ThCr2Si2-type BaRh₂As₂ (I4/mmm), P-on-As substitution, 1 of 10 replaced / r2SCAN / density of states within about 0.4 eV of the Fermi energy: 0.665 states/eV per atom
Ti4NbAl2C3 (R3m), V substituting for Ti (site 3 of 4), 6.25% V / PBE / density of states within about 0.4 eV of the Fermi energy: 0.343 states/eV per atom